Calculated properties

compound & space group & system & theory & near-Fermi-level density of states (DOS, window half-width ≈ 0.2 eV) [states/eV per atom] \\
\hline
W3MoAl2C2 & P3m1 & on the lattice of Nb3MoAl2C2 & DFT (PBEsol) & 0.655 \\
InAl2PBi2 & No. 156 & - & DFT-LDA & 0.157 \\